Computed values

- free-standing wurtzite (P6_3mc) ZnO(0001) slab with 6 cation layers, 2×2 cell, adsorbates: NH2⁻ (positive face) and H⁺ (negative face), coverage 1 per 36 Å² on each face: r²SCAN+rVV10 (remark: not checked against measurements) bond length averaged over cation layer 1 counting inward from the face toward which the polarization points 1.961 Å, bond length averaged over cation layer 2 counting inward from the face toward which the polarization points 1.949 Å, bond length averaged over cation layer 3 counting inward from the face toward which the polarization points 1.946 Å, bond length averaged over cation layer 4 counting inward from the face toward which the polarization points 1.947 Å, bond length averaged over cation layer 5 counting inward from the face toward which the polarization points 1.947 Å, bond length averaged over cation layer 6 counting inward from the face toward which the polarization points 1.927 Å
- O at an interstitial site near the interface between (11-20)-oriented 4H-SiC and its SiO2 overlayer, host a-SiO2, depth from interface 2: 1.0 Å, bonded neighbors: 2 Si at q = +2, 2 Si at q = -2: HISS (remark: one site in one model; its rebonding leaves an atom further out short of a bond; the same calculation in HSE06 missed its lab check) effective correlation energy U for defect charge q = -1 -1.23 eV